Task: estimate the hybrid DFT (HSE06) result for CuScW2O8 in C2/c.
Answer: formation energy -2.26 eV atom⁻¹

Q: What does DFT (r2SCAN) give for ordered Na0.4Li0.6N3 in C2/m?
A: The formation energy is -0.14 eV atom⁻¹.

Q: What does DFT-PBE give for Lu3NiOs5 in P-3m1?
A: The formation energy is -0.35 eV atom⁻¹.

Task: estimate the DFT-PBE result for Nb2IrB2 in Immm.
Answer: formation energy -0.70 eV atom⁻¹